With r²SCAN with spin–orbit coupling, we obtain for C$_{14}$H$_{10}$S$_{5}$ in P-1 a valence spin splitting of 0.00 meV, a valence spin splitting coefficient α of 0.00 eV Å, a conduction spin splitting of 0.00 meV and a conduction spin splitting coefficient α of 0.00 eV Å.

Calculations on LaPb$_{2}$TlSe$_{4}$ in P2/m with r²SCAN with spin–orbit coupling yield a valence spin splitting of 0.00 meV, a valence spin splitting coefficient α of 0.00 eV Å, a conduction spin splitting of 0.00 meV and a conduction spin splitting coefficient α of 0.00 eV Å.

Calculations on BiMg$_{2}$SrSb in P3m1 with r²SCAN with spin–orbit coupling yield a valence spin splitting of 0.00 meV, a conduction spin splitting of 0.00 meV and a conduction spin splitting coefficient α of 0.29 eV Å.

Calculations on BaCdScF7 in Cmcm with r²SCAN with spin–orbit coupling yield a valence spin splitting of 0.00 meV, a valence spin splitting coefficient α of 0.00 eV Å, a conduction spin splitting of 0.00 meV and a conduction spin splitting coefficient α of 0.00 eV Å.

Calculations on MgKCsBr$_{4}$ in P2$_{1}$/m with r²SCAN with spin–orbit coupling yield a valence spin splitting of 0.00 meV, a valence spin splitting coefficient α of 0.00 eV Å, a conduction spin splitting of 0.00 meV and a conduction spin splitting coefficient α of 0.00 eV Å.

Calculations on CdAlNpO6 in P-31c with r²SCAN with spin–orbit coupling yield a valence spin splitting of 0.00 meV, a valence spin splitting coefficient α of 0.00 eV Å, a conduction spin splitting of 0.00 meV and a conduction spin splitting coefficient α of 0.00 eV Å.

With r²SCAN with spin–orbit coupling, we obtain for ThCu$_{2}$Cs$_{2}$Te$_{4}$ in C2/m a valence spin splitting of 0.00 meV, a valence spin splitting coefficient α of 0.00 eV Å, a conduction spin splitting of 0.00 meV and a conduction spin splitting coefficient α of 0.00 eV Å.

With r²SCAN with spin–orbit coupling, we obtain for C$_{4}$H$_{14}$N$_{16}$O$_{2}$ in P-1 a valence spin splitting of 0.00 meV, a valence spin splitting coefficient α of 0.00 eV Å, a conduction spin splitting of 0.00 meV and a conduction spin splitting coefficient α of 0.00 eV Å.

With r²SCAN with spin–orbit coupling, we obtain for BaAu2(SO4)4 in C2/m a valence spin splitting of 0.00 meV, a valence spin splitting coefficient α of 0.00 eV Å, a conduction spin splitting of 0.00 meV and a conduction spin splitting coefficient α of 0.00 eV Å.

Calculations on NaPF$_{6}$·H$_{2}$O in Pnna with r²SCAN with spin–orbit coupling yield a valence spin splitting of 0.00 meV, a valence spin splitting coefficient α of 0.00 eV Å, a conduction spin splitting of 0.00 meV and a conduction spin splitting coefficient α of 0.00 eV Å.

Calculations on C$_{12}$H$_{12}$Cl$_{4}$N$_{2}$O$_{2}$U in P-1 with r²SCAN with spin–orbit coupling yield a valence spin splitting of 0.00 meV, a valence spin splitting coefficient α of 0.00 eV Å, a conduction spin splitting of 0.00 meV and a conduction spin splitting coefficient α of 0.00 eV Å.

With r²SCAN with spin–orbit coupling, we obtain for Cd$_{4}$HgSe$_{5}$ in P3m1 a valence spin splitting of 0.00 meV, a conduction spin splitting of 0.00 meV and a conduction spin splitting coefficient α of 0.11 eV Å.